Computed values

Q: What does r²SCAN give for MnBa₃Se₄ [I-43m, #217]?
A: The mass density is 5.37 g/cm^3, the energy relative to competing phases is 155 meV/atom and the cohesion energy is 4.32 eV atom⁻¹.

Task: estimate the GGA-PBE result for In₂Zn₃S₆ [P3m1, #156].
Answer: mass density 4.23 g/cm^3, energy relative to competing phases 67 meV/atom and cohesion energy 3.03 eV atom⁻¹
When In2Zn3S6 (hexagonal) is measured, the density is 4.23 g/cm³.